Crystal & Symmetry & System & Theory & Remark & Result \\
\hline
ordered Cd$_{0.8}$Zn$_{0.2}$S & No. 119 & - & BEEF-vdW & - & elastic constant C13 46.42 GPa; elastic constant C33 69.62 GPa; elastic constant C44 25.06 GPa; median energy of the optical transitions 5.528 eV; Poisson's ratio (Hill average) 0.347; longitudinal speed of sound in a polycrystal 4.183 km/s \\
Sr2NiO3I & P4/nmm & - & DFT-r2SCAN & - & elastic constant C13 14.45 GPa; elastic constant C33 26.83 GPa; elastic constant C44 10.45 GPa; largest spin moment on one atom 0.984 μB; Poisson's ratio (Hill average) 0.247; longitudinal speed of sound in a polycrystal 3.437 km/s \\
Zn7CuO8 & P4/mmm & - & DFT-PBEsol & - & elastic constant C13 159.2 GPa; elastic constant C33 248.4 GPa; elastic constant C44 79.30 GPa; Poisson's ratio (Hill average) 0.349; longitudinal speed of sound in a polycrystal 6.251 km/s; transverse speed of sound in a polycrystal 3.012 km/s \\
Al3P2As & P3m1 & - & DFT-PBEsol & - & elastic constant C13 43.71 GPa; elastic constant C33 157.6 GPa; elastic constant C44 38.34 GPa; Poisson's ratio (Hill average) 0.274; Vickers hardness (empirical estimate) 6.579 GPa; longitudinal speed of sound in a polycrystal 7.020 km/s \\
PbAl$_2$MgO$_6$ & No. 146 & - & optPBE-vdW & - & elastic constant C13 80.41 GPa; elastic constant C33 258.8 GPa; elastic constant C44 85.42 GPa; Poisson's ratio (Hill average) 0.258; longitudinal speed of sound in a polycrystal 6.898 km/s; transverse speed of sound in a polycrystal 3.939 km/s \\
RaSrSTe & R3m & on the lattice of BaSrSTe & DFT-HSE06 & - & elastic constant C13 34.23 GPa; elastic constant C33 68.13 GPa; elastic constant C44 34.45 GPa; Poisson's ratio (Hill average) 0.275; longitudinal speed of sound in a polycrystal 3.676 km/s; transverse speed of sound in a polycrystal 2.047 km/s \\
Ac2OH4 & R-3m & - & DFT-r2SCAN & - & elastic constant C13 34.65 GPa; elastic constant C33 130.3 GPa; elastic constant C44 31.77 GPa; Poisson's ratio (Hill average) 0.319; longitudinal speed of sound in a polycrystal 3.935 km/s; transverse speed of sound in a polycrystal 2.030 km/s \\
lithium orthoantimonate & No. 139 & - & DFT-PBEsol & - & elastic constant C13 43.20 GPa; elastic constant C33 89.26 GPa; elastic constant C44 91.29 GPa; Poisson's ratio (Hill average) 0.151; longitudinal speed of sound in a polycrystal 6.631 km/s; transverse speed of sound in a polycrystal 4.251 km/s \\
ordered Cd$_{0.2}$Zn$_{0.8}$S$_{0.6}$Se$_{0.4}$ & No. 119 & - & DFT-PBEsol & - & elastic constant C13 58.88 GPa; elastic constant C33 94.47 GPa; elastic constant C44 36.67 GPa; Poisson's ratio (Hill average) 0.326; longitudinal speed of sound in a polycrystal 4.691 km/s; transverse speed of sound in a polycrystal 2.384 km/s \\
Ni$_2$Cr$_3$ & No. 123 & - & DFT-r2SCAN & doubtful & elastic constant C13 111.7 GPa; elastic constant C33 244.7 GPa; elastic constant C44 115.8 GPa; largest spin moment on one atom 3.036 μB; orbital moment of the most magnetic element -0.010 μB; Poisson's ratio (Hill average) 0.257 \\
NbMnPd6 & P4/mmm & - & DFT-r2SCAN & - & elastic constant C13 151.5 GPa; elastic constant C33 267.0 GPa; elastic constant C44 113.2 GPa; largest spin moment on one atom 4.370 μB; Poisson's ratio (Hill average) 0.307; longitudinal speed of sound in a polycrystal 5.226 km/s \\
PbCsSb & No. 186 & - & vdW-DF-C09 & - & elastic constant C13 15.21 GPa; elastic constant C33 35.29 GPa; elastic constant C44 15.51 GPa; Poisson's ratio (Hill average) 0.284; longitudinal speed of sound in a polycrystal 2.494 km/s; transverse speed of sound in a polycrystal 1.371 km/s \\
rubidium tellurate & No. 139 & - & DFT-PBEsol & - & elastic constant C13 22.99 GPa; elastic constant C33 76.08 GPa; elastic constant C44 15.65 GPa; Poisson's ratio (Hill average) 0.253; longitudinal speed of sound in a polycrystal 4.510 km/s; transverse speed of sound in a polycrystal 2.594 km/s \\
Mg$_4$KPAs$_2$ & No. 123 & - & DFT-PBEsol & - & elastic constant C13 8.31 GPa; elastic constant C33 42.72 GPa; elastic constant C44 2.33 GPa; Poisson's ratio (Hill average) 0.314 \\
IrRbS$_2$ & No. 194 & - & DFT-r2SCAN & - & elastic constant C13 42.63 GPa; elastic constant C33 97.25 GPa; elastic constant C44 36.02 GPa; Poisson's ratio (Hill average) 0.265; longitudinal speed of sound in a polycrystal 4.465 km/s; transverse speed of sound in a polycrystal 2.524 km/s \\
ordered Rb$_{0.5}$NaLi$_{1.5}$P & No. 166 & - & DFT-PBEsol & - & elastic constant C13 14.71 GPa; elastic constant C33 51.16 GPa; elastic constant C44 20.06 GPa; Poisson's ratio (Hill average) 0.250; longitudinal speed of sound in a polycrystal 4.546 km/s; transverse speed of sound in a polycrystal 2.626 km/s \\
MgPbSrH$_6$ & No. 156 & - & DFT-PBEsol & - & elastic constant C13 22.12 GPa; elastic constant C33 76.42 GPa; elastic constant C44 31.23 GPa; Poisson's ratio (Hill average) 0.190; longitudinal speed of sound in a polycrystal 3.912 km/s; transverse speed of sound in a polycrystal 2.420 km/s \\
In2CS & I-42d & - & PBEsol+D3 & - & elastic constant C13 70.90 GPa; elastic constant C33 110.3 GPa; elastic constant C44 52.59 GPa; Poisson's ratio (Hill average) 0.313; longitudinal speed of sound in a polycrystal 4.907 km/s; transverse speed of sound in a polycrystal 2.560 km/s \\
ordered Mg$_{0.4}$Cd$_{0.2}$Zn$_{0.4}$Se & No. 119 & - & DFT-PBEsol & - & elastic constant C13 46.96 GPa; elastic constant C33 72.13 GPa; elastic constant C44 25.49 GPa; Poisson's ratio (Hill average) 0.344; longitudinal speed of sound in a polycrystal 4.195 km/s; transverse speed of sound in a polycrystal 2.046 km/s \\
HgFr$_4$P$_2$ & No. 166 & - & DFT-PBEsol & - & elastic constant C13 7.15 GPa; elastic constant C33 31.67 GPa; elastic constant C44 5.01 GPa; Poisson's ratio (Hill average) 0.303; longitudinal speed of sound in a polycrystal 1.930 km/s; transverse speed of sound in a polycrystal 1.026 km/s \\
AlSr$_3$ & No. 123 & - & DFT-HSE06 & - & elastic constant C13 12.05 GPa; elastic constant C33 23.44 GPa; elastic constant C44 15.88 GPa; longitudinal speed of sound in a polycrystal 3.467 km/s; transverse speed of sound in a polycrystal 2.077 km/s; elastic Debye temperature 195.0 K \\
KZnCoH6 & P312 & - & DFT-PBEsol & - & elastic constant C13 17.16 GPa; elastic constant C33 51.64 GPa; elastic constant C44 10.28 GPa; Poisson's ratio (Hill average) 0.301; longitudinal speed of sound in a polycrystal 4.691 km/s; transverse speed of sound in a polycrystal 2.502 km/s \\
Al$_2$PtRh$_2$IrMn$_2$ & No. 115 & - & DFT-PBEsol & - & elastic constant C13 177.7 GPa; elastic constant C33 298.8 GPa; elastic constant C44 130.1 GPa; largest spin moment on one atom 3.603 μB; Poisson's ratio (Hill average) 0.306; longitudinal speed of sound in a polycrystal 5.484 km/s \\
trigonal C$_{4}$CrSiTi$_{2}$ & P3m1, No. 156 & - & DFT-PBEsol & - & elastic constant C13 127.5 GPa; elastic constant C33 298.5 GPa; elastic constant C44 37.88 GPa; largest spin moment on one atom 1.416 μB; Poisson's ratio (Hill average) 0.356; longitudinal speed of sound in a polycrystal 8.124 km/s \\
ordered Mg$_{0.5}$Hg$_{0.5}$S$_{0.75}$Se$_{0.25}$ & No. 160 & - & DFT-PBEsol & - & elastic constant C13 39.39 GPa; elastic constant C33 86.10 GPa; elastic constant C44 14.01 GPa; median energy of the optical transitions 4.429 eV; Poisson's ratio (Hill average) 0.369; longitudinal speed of sound in a polycrystal 3.859 km/s \\
Ni$_6$CoFe & No. 123 & - & DFT-r2SCAN & - & elastic constant C13 172.8 GPa; elastic constant C33 297.9 GPa; elastic constant C44 137.6 GPa; largest spin moment on one atom 3.182 μB; orbital moment of the most magnetic element 0.051 μB; Poisson's ratio (Hill average) 0.295 \\
TaLiTe$_2$ & No. 194 & - & optB88-vdW & - & elastic constant C13 32.87 GPa; elastic constant C33 82.46 GPa; elastic constant C44 33.00 GPa; Poisson's ratio (Hill average) 0.241; longitudinal speed of sound in a polycrystal 3.602 km/s; transverse speed of sound in a polycrystal 2.103 km/s \\
ditantalum silicide & No. 139 & - & DFT-r2SCAN & - & elastic constant C13 123.5 GPa; elastic constant C33 434.9 GPa; elastic constant C44 84.21 GPa; Poisson's ratio (Hill average) 0.290; longitudinal speed of sound in a polycrystal 5.079 km/s; transverse speed of sound in a polycrystal 2.760 km/s \\
TiAg$_2$MgSe$_4$ & No. 82 & - & DFT-r2SCAN & - & elastic constant C13 46.43 GPa; elastic constant C33 59.47 GPa; elastic constant C44 13.04 GPa; Poisson's ratio (Hill average) 0.402; longitudinal speed of sound in a polycrystal 3.708 km/s; transverse speed of sound in a polycrystal 1.502 km/s \\
TaPd & P4/mmm & - & DFT-HSE06 & - & elastic constant C13 150.5 GPa; elastic constant C33 366.0 GPa; elastic constant C44 120.7 GPa; Poisson's ratio (Hill average) 0.344; longitudinal speed of sound in a polycrystal 4.676 km/s; transverse speed of sound in a polycrystal 2.283 km/s \\
Ir2PtCu & P4/mmm & - & rVV10 & - & elastic constant C13 202.6 GPa; elastic constant C33 278.9 GPa; elastic constant C44 140.7 GPa; Poisson's ratio (Hill average) 0.315; longitudinal speed of sound in a polycrystal 4.540 km/s; transverse speed of sound in a polycrystal 2.359 km/s \\
ordered TiAuAl$_{0.5}$Ga$_{0.5}$ & No. 115 & - & DFT-r2SCAN & - & elastic constant C13 106.4 GPa; elastic constant C33 181.1 GPa; elastic constant C44 74.80 GPa; Poisson's ratio (Hill average) 0.311; longitudinal speed of sound in a polycrystal 4.861 km/s; transverse speed of sound in a polycrystal 2.544 km/s \\